Calculated properties

| Formula | Space group | Case | Functional | Remark | Result |
|---|---|---|---|---|---|
| quartz (SiO2) | P3_221 | S–As defect pair (S_O–As_Si), charge 0, spin 1/2, about C1 symmetry, nucleus: As with 3 O at 1.75 to 1.79 Å and 1 S at 2.34 Å, part of the defect, 2.34 Å from the atom with the most spin | HSE06 | - | CQ(⁷⁵As) -111 MHz; η 0.75; spin-up minus spin-down electron count in the atom's Voronoi cell 0.275 electrons; spin-up minus spin-down s occupation in the atom's PAW sphere 0.134 electrons; l = 1 component of the spin population in the atom's PAW sphere 0.052 electrons; Nd↑ − Nd↓ in the atom's PAW sphere 0.013 electrons |
| Ge(001)-(2×1), bare except at the reaction site | - | reaction SnH2* → SnH* + H* (decomposition of an adsorbed fragment; the group's H moves to a surface Ge atom that is bonded to its site) bridging neighbouring atoms of two dimers in one row (Ge and Ge), 2.56 nm² cell | r²SCAN+rVV10 | this method missed its lab check on barriers; a state with two lone dangling bonds may have a lower, spin-polarized form; the surface rearranged as it relaxed | activation energy Ea 0.60 eV; barrier for the reverse reaction 1.44 eV |
| amorphous In-Zn oxide (In:Zn = 5:1) | - | In atom (bonded to 6 O at 2.10 to 2.42 Å), defect-free, quenched sample 5 | r²SCAN with semicore states | such values missed their lab check, which had only other elements; a learned potential made the glass; the sign means little, as η is near 1 | QCC C_Q for In-115 193 MHz |
| 2H-MoS2 | - | F–C defect pair (F_S–C_S), 2H polytype, at the measured lattice, charge 0, C3v symmetry | r²SCAN | - | interatomic distance d_C–Mo from the defect C, averaged over 3 adjacent Mo atoms 1.996 angstrom; interatomic distance d_F–Mo from the defect F, averaged over 3 adjacent Mo atoms 2.288 angstrom; net integrated spin magnetization 1 Bohr magnetons |
| sapphire (Al2O3) | - | vacancy–N defect pair (Vac_O–N_O), net spin 0 μB at charge +1 and 1 μB at charge 0 | HSE06 | - | (0/+) donor level above the valence band 4.10 eV; (0/+) donor level below the conduction band 4.02 eV |
| 4H-SiC | - | C-site Sc (Sc_C), 4H polytype, hexagonal (h) C site, charge +1, Sc relaxed off the site, like an interstitial beside a vacancy | r²SCAN + T-matrix | not checked against measurements; the defect's scattering is probably a little low; a charged defect's resonance can depend on the cell's size | lowest phonon resonance frequency (sharp or broad resonance) in the scattering phase shifts 6.1 THz |
| initially bare cubic TaN(100), after adsorbing 5.2 O per nm² | - | removal of one surface atom as NO(g), 0.77 nm² cell | r²SCAN+rVV10 | not checked against measurements; a rebuilt layer, which a real surface needn't reach; an upper bound; r2SCAN+rVV10's magnetism here may be an artefact; the starting surface has a lower form | ΔE_removal at the most favorable site found, with any ligands drawn from the surface 8.79 eV |
| elementary step *SiClI → *SiI + *Cl on the Ni/Si-terminated (010) facet of NiSi in the cell setting with b < a < c | - | - | r²SCAN+rVV10//rev-vdW-DF2 | the same calculation in rev-vdW-DF2 missed its lab check | energy barrier for the surface reaction from the adsorbed initial state 0.74 eV |
| reaction HfHCp(NH)* → HfH(NH)* + (Cp)* on Hf/N-terminated HfN(100) | - | - | rev-vdW-DF2 | the saddle has no imaginary mode on a rigid slab; a much lower path may exist; DFT didn't follow the whole path | r(Hf···C) of the scissile bond in the transition structure 3.87 angstrom; net atomic Bader charges summed over the adsorbate in the transition state -1.19 e; zero-point energy contribution to the forward activation barrier -0.07 eV |
| SiH3CH3* → CH3* + SiH3* on tetragonal WSi2(112) (Si-terminated) with 12.9 O/nm² preadsorbed | - | 1.24 nm² cell | rev-vdW-DF2 | this method missed its lab check on clean surfaces' barriers; the surface itself rearranges; the layer rearranges into a higher form than its reference, and a lower one may exist; may include a further rebuilding of the surface; it binds differently on the clean surface | transition-state destabilisation relative to the clean surface, both energies referenced to the gas (positive = less stable) 2.03 eV |
| amorphous multicomponent oxide with In, Ga and Zn cations in a mole ratio of 3:2:1 | - | In atom (bonded to 6 O at 2.15 to 2.30 Å), defect-free, quenched sample 8 | LAK on r²SCAN geometries | such values missed their lab check, which had only other elements; a learned potential made the glass | QCC C_Q for In-115 132 MHz |
| GaSb | F-43m | knocked-on antimony atom, bonded to 4 Ga, 144-atom cell at 0 K, kicked along [0.17 -1 0.01], 48° from pointing at a bonded neighbour, on a line that passes 1.8 Å from the Ga atom 4.8 Å ahead, one trajectory after a recoil of 18.8 eV | r²SCAN molecular dynamics | - | number of surviving Ga vacancies 0.00; number of surviving Sb vacancies 1; final N_int + N_off-site + N_antisite 2; number of atoms that replaced another atom of the same element 1; final displacement of the primary knock-on atom 5.9 angstrom |
| amorphous indium zinc oxide with an atomic In:Zn ratio of 2:1 | - | Zn atom (bonded to 4 O; 3.92 Å from the defect) at interstitial H (charge +1; as a hydroxyl; nearest metals Zn at 2.4 Å, Zn at 2.5 Å, Zn at 2.5 Å, In at 2.8 Å and Zn at 2.9 Å) | HSE06 on r²SCAN geometries | such values missed their lab check; a learned potential made the glass | zinc-67 quadrupolar coupling C_Q 13.7 MHz |
| gaseous Y(MeCp)2 | - | name: bis(methylcyclopentadienyl)yttrium | binary-encounter-Bethe (BEB) theory on G0W0 levels//ωB97X-D3(BJ) | not checked against measurements | maximum of the total ionization cross section σ_ion(E) for electron collisions 36.4 Å²; electron energy at the peak of the ionisation cross section 67 eV |
| reaction Ir(C2H4)2(acac)* → Ir(C2H4)(acac)* + C2H4* on Ir(111) precovered with 2.5 acac per nm² | - | 1.61 nm² cell, acac: acetylacetonate | RPBE//rev-vdW-DF2 | the barrier may be far too high, as the path may not begin at the reactant's lowest pose; it binds differently on the clean surface; the clean surface's value is doubtful | transition-state destabilisation relative to the clean surface, both energies referenced to the gas (positive = less stable) 4.18 eV |
| amorphous indium zinc oxide with an atomic In:Zn ratio of 1:3 | - | O atom (bonded to 2 In and 2 Zn; 2.62 Å from the defect) at an O vacancy with one H 3.0 Å away (charge -1; as H on metal; the missing O was bonded to 1 In and 3 Zn; the metals nearest to the vacant site are Zn at 1.4 Å, Zn at 1.5 Å, In at 2.1 Å, Zn at 2.5 Å and Zn at 3.2 Å) | r²SCAN | not checked against measurements; a learned potential made the glass; it may ionize in a larger cell; metals trap two of the electrons, and in HSE06 such forms are almost never as stable as charge +1; without the cell's charged background, about 0.2 eV higher per unit of positive charge; with the core hole its sign may differ | initial-state O 1s core-level binding energy shift relative to the O average in the defect-free film -0.12 eV; O 1s binding energy shift without final-state effects, relative to the same atom in the absence of the defect 0.04 eV |